Calculations on hexagonal InN(10-10)/cubic CaO(100) with r2SCAN+rVV10 yield an ideal work of separation of 1.15 J/m2, a closest atomic contact across the interface of 2.24 Å and a dipole potential step across the interface of 1.97 eV.
Calculations on Pbca PdSe2(001) on Pnma MoO3(100) with r2SCAN+rVV10 yield an ideal work of separation of 0.289 J/m2, a closest atomic contact across the interface of 2.95 Å and a dipole potential step across the interface of -1.84 eV.
With r2SCAN+rVV10, we obtain for rhombohedral Bi2Te2S(0001)/trigonal HfS2(0001) an ideal work of separation of 0.244 J/m2, a closest atomic contact across the interface of 3.59 Å and a dipole potential step across the interface of -0.154 eV.
Calculations on fcc Rh(100)/tetragonal SrWO4(001) with r2SCAN+rVV10 (remark: this method failed a lab check: work of separation) yield an ideal work of separation of 1.05 J/m2.
With r2SCAN+rVV10, we obtain for TaN(10−11) (ε-TaN structure) with a Ga(010) overlayer an ideal work of separation of 2.12 J/m2, an interfacial work of adhesion (bounded above by 2γ of the metal) of 2.12 J/m2 and an interfacial separation of 1.53 Å.
With r2SCAN+rVV10, we obtain for α-Ta(110)/rhombohedral SrSn2As2(0001) an ideal work of separation of 1.58 J/m2, a closest atomic contact across the interface of 2.76 Å and a contact potential of 1.16 eV.
Calculations on hexagonal Mg(10-11)/η′-Cu6Sn5(110) with r2SCAN+rVV10 yield an ideal work of separation of 1.75 J/m2, a closest atomic contact across the interface of 2.53 Å and a contact potential of -0.492 eV.
Calculations on rhombohedral RbTmS2(10-14)/rhombohedral CaPdF6(01-12) with r2SCAN+rVV10 yield an ideal work of separation of 1.49 J/m2, a closest atomic contact across the interface of 2.05 Å and a dipole potential step across the interface of -1.78 eV.
With r2SCAN+rVV10, we obtain for AlB2-type YSi2(10-11)/tetragonal Cu2ZnGeS4(001) (remark: this method failed a lab check: work of separation) an ideal work of separation of 0.904 J/m2.
Calculations on α-Al(111)/hexagonal SrPd5(0001) with r2SCAN+rVV10 yield an ideal work of separation of 4.24 J/m2, a closest atomic contact across the interface of 2.48 Å and a contact potential of -0.983 eV.
With r2SCAN+rVV10, we obtain for MAX-phase Ti2AlN(0001)/orthorhombic KO(111) (remark: this method failed a lab check: work of separation) an ideal work of separation of 0.437 J/m2.
Calculations on hexagonal MoS2(0001)/perovskite GdScO3(110) with r2SCAN+rVV10 yield an ideal work of separation of 0.414 J/m2, a closest atomic contact across the interface of 2.99 Å and a dipole potential step across the interface of 0.421 eV.
Calculations on R-3m Sb2Te2Se(0001) on P63/mmc MoSe2(0001) with r2SCAN+rVV10 yield an ideal work of separation of 0.271 J/m2, a closest atomic contact across the interface of 3.64 Å and a dipole potential step across the interface of -0.0113 eV.
Calculations on trigonal Te(10-10)/tetragonal SrHCl(001) with r2SCAN+rVV10 yield an ideal work of separation of 0.194 J/m2, a closest atomic contact across the interface of 3.48 Å and a dipole potential step across the interface of -0.117 eV.
Calculations on cubic TiCoSb(110)/trigonal B2O3(01-11) with r2SCAN+rVV10 yield an ideal work of separation of 0.443 J/m2, a closest atomic contact across the interface of 2.00 Å and a dipole potential step across the interface of -0.521 eV.
Calculations on P-6m2 NbN(10-10) on Pm-3m HoTl(110) with r2SCAN+rVV10 yield an ideal work of separation of 2.37 J/m2, a closest atomic contact across the interface of 2.20 Å and a contact potential of 1.58 eV.